Computed values

According to DFT (r2SCAN), monoclinic Na3LiPa2S6 [C2/m, no. 12] has a distance to the convex hull of 1 meV atom⁻¹, an atomisation energy per atom of 4.69 eV/atom, a crystal density of 4.38 g/cm³ and a formation enthalpy with spin-orbit coupling of -1.746 eV/atom.

According to DFT (r2SCAN), tetragonal IrPd3Al4 [P4/mmm, no. 123] has a bulk modulus B0 of 188 GPa.

According to DFT (r2SCAN), KAm(NH2)4 [C2/c] has an effective mass of electrons at an angle of 9° to the crystallographic c axis of 3.1 m_0, an electron effective mass along the b axis of 15 m_0 and an effective mass of conduction electrons along a direction inclined 9° to the reciprocal lattice vector a* of 18 m_0.

According to DFT (r2SCAN), orthorhombic Ca2ZnSi [Amm2, no. 38] has a rigidity modulus of 31.8 GPa, a Young's modulus E of 77.2 GPa, a Poisson's coefficient ν of 0.21, a crystal density of 2.86 g/cm³, an inverse volume compressibility of 44.3 GPa and a universal anisotropy index (5G_V/GR + KV/KR − 6) of 0.26.

At the DFT (r2SCAN) level, Ba2ZnB6O12 [P-1] shows a barium 5p occupation number per atom of 5.9, a band center ε_5p − E_VBM of occupied Ba states of -10.16 eV, a zinc 3d occupation number per atom of 9.9, a band center ε_3d − E_VBM of occupied Zn states of -4.57 eV, a boron 2p occupation number per atom of 1.1 and a band center ε_2p − E_VBM of occupied B states of -5.22 eV.

According to r2SCAN+rVV10, TlPuGeS4 [P-1] has a magnetic moment per atom of 0.71 Bohr magnetons per atom.

At the r2SCAN+rVV10 level, CsCuAuS2 [Cmme] shows a Cu-site μ_spin magnitude (incl. SOC) of 0.27 μ_B.

According to r2SCAN+rVV10 shifted to the HSE06 gap, tetragonal Rb2AuBr7 [I4/mmm, no. 139] has a static refractive index n(0) of 2.45, a high-frequency relative permittivity of 6.02, an index of refraction at 589 nm of 3.41, a long-wavelength Δn of 0.259, a double refraction for 589 nm light of 0.122 and a photon energy at which the direct absorption coefficient reaches 1 μm⁻¹ of 1.96 eV.

At the DFT (r2SCAN) level, orthorhombic YRh6In5 [Cmmm, no. 65] shows a Drude plasma frequency of 3.57 eV, an rms Fermi velocity ⟨v_F²⟩^(1/2) of 5.09 ×10⁵ m/s, a resistivity–mean free path product (ρλ) of 21.6 ×10⁻¹⁶ Ω m², a minimum plasma energy ħω_p of 3.35 eV, a Drude plasma energy (maximum over directions) of 3.72 eV and a product of resistivity and electron mean free path along the most favourable axis of 16.4 ×10⁻¹⁶ Ω m².

At the r2SCAN+rVV10 level, monoclinic BiInS2 [C2/c, no. 15] shows a Drude plasma frequency of 4.58 eV, an rms Fermi velocity ⟨v_F²⟩^(1/2) of 12.0 ×10⁵ m/s, a resistivity–mean free path product (ρλ) of 29.0 ×10⁻¹⁶ Ω m², a minimum plasma energy ħω_p of 0.60 eV, a Drude plasma energy (maximum over directions) of 5.87 eV and a product of resistivity and electron mean free path along the most favourable axis of 18.5 ×10⁻¹⁶ Ω m².

According to DFT (r2SCAN), NbPt6Zn [P4/mmm] (remark: metallic, and in good metals electrons carry most of the heat) has a K/μ of 2.63, a vl of 4.55 km s⁻¹, a shear-wave speed cs of 2.29 km s⁻¹, a Debye velocity of 2.56 km s⁻¹, a ΘD of 308 K and a minimal lattice thermal conductivity (k_min) of 0.83 W m-1 K-1.

At the r2SCAN+rVV10 level, Rb2Pu2HfSe6 [C2/m] shows a valence-band effective DOS at 300 K of 1.9e+19 cm^-3, a splitting between the top valence band and the next same-spin band of 0.15 eV and a ΔE to VB top of opposite spin of 1.26 eV.

At the r2SCAN+rVV10 shifted to the HSE06 gap level, monoclinic Ca(NH2SO3)2·4H2O [C2/c, no. 15] shows a static refractive index n(0) of 1.55, a high-frequency relative permittivity of 2.41, an index of refraction at 589 nm of 1.56, a long-wavelength Δn of 0.029, a double refraction for 589 nm light of 0.029 and a νd of 82.

According to r2SCAN+U shifted to the HSE06 gap, monoclinic BaCaNiF7 [P21/c, no. 14] has a static refractive index n(0) of 1.58, a high-frequency relative permittivity of 2.50, an index of refraction at 589 nm of 1.61, a long-wavelength Δn of 0.105, a double refraction for 589 nm light of 0.121 and a νd of 31.

At the DFT (r2SCAN) level, YZn2In [Pmma] shows an intensity reflection coefficient at 450 nm of 59 %, an intensity reflection coefficient at 550 nm of 60 %, an intensity reflection coefficient at 633 nm of 60 % and an intensity reflection coefficient at 650 nm of 60 %.

According to DFT (r2SCAN), hexagonal NbMnGe [P-62m, no. 189] has an ε″ (interband, 3 eV) of 15 and an ε″ (interband, 5 eV) of 9.6.